{"compound": "A15 Mo3Os", "space_group": "Pm-3n", "system": "r2SCAN structure", "method": "HSE06 + Boltzmann transport with a constant mean free path", "remark": "the same calculation in r2SCAN missed its lab check; the mean Hall coefficient's sign depends on the scattering that is assumed", "ordinary RH (295 K, B → 0) [×10⁻¹⁰ m³/C]": 0.364}
{"compound": "pyrite-type rhodium diselenide", "space_group": "Pa-3, cubic", "system": "r2SCAN lattice parameters and atomic positions", "method": "r²SCAN with spin–orbit coupling + Boltzmann transport with a constant mean free path", "remark": "the same calculation in r2SCAN missed its lab check", "ordinary RH (295 K, B → 0) [×10⁻¹⁰ m³/C]": -2.24}
{"compound": "Pt-In compound Pt3In7", "space_group": "Im-3m, cubic", "system": "r2SCAN lattice parameters and atomic positions", "method": "r²SCAN with spin–orbit coupling + Boltzmann transport with a constant relaxation time", "remark": "the same calculation in r2SCAN missed its lab check on Hall coefficients for a constant mean free path; the mean Hall coefficient's sign depends on the scattering that is assumed", "ordinary RH (295 K, B → 0) [×10⁻¹⁰ m³/C]": -0.630}
{"compound": "Cs-Hg compound CsHg2", "space_group": "Imma, orthorhombic", "system": "structure optimized with r2SCAN, axes chosen so that c > b > a", "method": "PBEsol + Boltzmann transport with a constant relaxation time", "remark": "the same calculation in r2SCAN missed its lab check on Hall coefficients for a constant mean free path; a component's sign depends on the scattering that is assumed", "normal Hall coefficient at 295 K (low field along a, negative for n-type conduction) [×10⁻¹⁰ m³/C]": -7.58, "initial slope dρ_H/dB of the ordinary Hall resistivity for B ∥ b at 295 K (negative if electron-like) [×10⁻¹⁰ m³/C]": -7.42, "low-field ordinary Hall coefficient RH at 295 K for B ∥ c [×10⁻¹⁰ m³/C]": -3.12, "ordinary ⟨RH⟩ (295 K, B → 0, orientation average) [×10⁻¹⁰ m³/C]": -6.04}
{"compound": "PdSbSe", "space_group": "P213", "system": "r2SCAN structure", "method": "r²SCAN + Boltzmann transport with a constant relaxation time", "remark": "this method missed its lab check on Hall coefficients for a constant mean free path; the mean Hall coefficient's sign depends on the scattering that is assumed", "ordinary RH (295 K, B → 0) [×10⁻¹⁰ m³/C]": -8.24}
{"compound": "La2RhSi3 (lanthanum rhodium silicide)", "space_group": "P6/mmm, hexagonal", "system": "r2SCAN lattice parameters and atomic positions", "method": "r²SCAN with spin–orbit coupling + Boltzmann transport with a constant relaxation time", "remark": "the same calculation in r2SCAN missed its lab check on Hall coefficients for a constant mean free path", "normal Hall coefficient at 295 K (low field along a, negative for n-type conduction) [×10⁻¹⁰ m³/C]": -1.48, "low-field ordinary Hall coefficient RH at 295 K for B ∥ c [×10⁻¹⁰ m³/C]": 33.5, "ordinary ⟨RH⟩ (295 K, B → 0, orientation average) [×10⁻¹⁰ m³/C]": 10.2}
{"compound": "ScPdZn", "space_group": "Cmcm", "system": "r2SCAN structure, axes a < c < b", "method": "r²SCAN + Boltzmann transport with a constant relaxation time", "remark": "this method missed its lab check on Hall coefficients for a constant mean free path; the mean Hall coefficient's sign depends on the scattering that is assumed", "normal Hall coefficient at 295 K (low field along a, negative for n-type conduction) [×10⁻¹⁰ m³/C]": 0.008, "initial slope dρ_H/dB of the ordinary Hall resistivity for B ∥ b at 295 K (negative if electron-like) [×10⁻¹⁰ m³/C]": -0.257, "low-field ordinary Hall coefficient RH at 295 K for B ∥ c [×10⁻¹⁰ m³/C]": -0.626, "ordinary ⟨RH⟩ (295 K, B → 0, orientation average) [×10⁻¹⁰ m³/C]": -0.292}
{"compound": "BaPd2P4 (barium palladium phosphide)", "space_group": "I4/mmm, tetragonal", "system": "r2SCAN lattice parameters and atomic positions", "method": "r²SCAN + Boltzmann transport with a constant relaxation time", "remark": "this method missed its lab check on Hall coefficients for a constant mean free path", "normal Hall coefficient at 295 K (low field along a, negative for n-type conduction) [×10⁻¹⁰ m³/C]": 2.74, "low-field ordinary Hall coefficient RH at 295 K for B ∥ c [×10⁻¹⁰ m³/C]": 13.3, "ordinary ⟨RH⟩ (295 K, B → 0, orientation average) [×10⁻¹⁰ m³/C]": 6.25}
{"compound": "B2 rhodium aluminide", "space_group": "Pm-3m, cubic", "system": "r2SCAN lattice parameters and atomic positions", "method": "r²SCAN with spin–orbit coupling + Boltzmann transport with a constant relaxation time", "remark": "the same calculation in r2SCAN missed its lab check on Hall coefficients for a constant mean free path; the mean Hall coefficient's sign depends on the scattering that is assumed", "ordinary RH (295 K, B → 0) [×10⁻¹⁰ m³/C]": 1.18}
{"compound": "B32 LiZn", "system": "r2SCAN lattice parameters and atomic positions", "method": "PBEsol + Boltzmann transport with a constant relaxation time", "remark": "the same calculation in r2SCAN missed its lab check on Hall coefficients for a constant mean free path", "ordinary RH (295 K, B → 0) [×10⁻¹⁰ m³/C]": 0.935}
{"compound": "Ti2Rh6B", "space_group": "Fm-3m", "system": "r2SCAN structure", "method": "HSE06 + Boltzmann transport with a constant mean free path", "remark": "the same calculation in r2SCAN missed its lab check", "ordinary RH (295 K, B → 0) [×10⁻¹⁰ m³/C]": -0.087}
{"compound": "Sc-Au-Al compound ScAuAl", "space_group": "P-62c, hexagonal", "system": "r2SCAN lattice parameters and atomic positions", "method": "r²SCAN with spin–orbit coupling + Boltzmann transport with a constant mean free path", "remark": "the same calculation in r2SCAN missed its lab check; so anisotropic that a polycrystal's value can lie far from the mean", "normal Hall coefficient at 295 K (low field along a, negative for n-type conduction) [×10⁻¹⁰ m³/C]": 2.20, "low-field ordinary Hall coefficient RH at 295 K for B ∥ c [×10⁻¹⁰ m³/C]": 32.8, "ordinary ⟨RH⟩ (295 K, B → 0, orientation average) [×10⁻¹⁰ m³/C]": 12.4}
{"compound": "η-AuSn4", "space_group": "Ccce", "system": "r2SCAN structure, axes c < a < b", "method": "PBEsol + Boltzmann transport with a constant mean free path", "remark": "the same calculation in r2SCAN missed its lab check", "normal Hall coefficient at 295 K (low field along a, negative for n-type conduction) [×10⁻¹⁰ m³/C]": 1.88, "initial slope dρ_H/dB of the ordinary Hall resistivity for B ∥ b at 295 K (negative if electron-like) [×10⁻¹⁰ m³/C]": 0.610, "low-field ordinary Hall coefficient RH at 295 K for B ∥ c [×10⁻¹⁰ m³/C]": -1.08, "ordinary ⟨RH⟩ (295 K, B → 0, orientation average) [×10⁻¹⁰ m³/C]": 0.469}
{"compound": "Cu3Au-type HfRh3", "system": "r2SCAN lattice parameters and atomic positions", "method": "HSE06 + Boltzmann transport with a constant mean free path", "remark": "the same calculation in r2SCAN missed its lab check", "ordinary RH (295 K, B → 0) [×10⁻¹⁰ m³/C]": 1.62}
{"compound": "antiperovskite La3AlN", "space_group": "Pm-3m, cubic", "system": "r2SCAN lattice parameters and atomic positions", "method": "r²SCAN with spin–orbit coupling + Boltzmann transport with a constant mean free path", "remark": "the same calculation in r2SCAN missed its lab check; without dispersion, so weakly bound layers or chains may lie too far apart", "ordinary RH (295 K, B → 0) [×10⁻¹⁰ m³/C]": -1.85}
{"compound": "L12 Pd3Sn", "space_group": "Pm-3m", "system": "r2SCAN structure", "method": "HSE06 + Boltzmann transport with a constant relaxation time", "remark": "the same calculation in r2SCAN missed its lab check on Hall coefficients for a constant mean free path", "ordinary RH (295 K, B → 0) [×10⁻¹⁰ m³/C]": 24.8}